First-principles data

Crystal	Symmetry	Case	Method	Atomic volume [Å3/atom]
InAu3Se2	Pmmm, orthorhombic	-	DFT (LDA)	23.5
AgCuAu2Sn2	Immm, orthorhombic	uniaxial strain ε = -1.5% along [001]	PBE+D3(BJ)	19.2
TaNbW2S4Se4	P-6m2, hexagonal	-	r2SCAN+rVV10	20.1
CdZnS2	Cm	-	DFT-PBEsol	21.9
HfMoO5	C2/m	Cm order with 86% unlike pairs	DFT-PBEsol	14.1
FeCoNi	P3m1, trigonal	under biaxial strain of +1% in the (0001) plane	MEAM (force field)	11.4
ZnIn2GeO6	P-6m2, hexagonal	-	MACE-MPA-0 (machine-learned potential)	12.5
BaSrZr2O6	P4/mmm, tetragonal	P = 2 GPa	DFT-PBE	14.7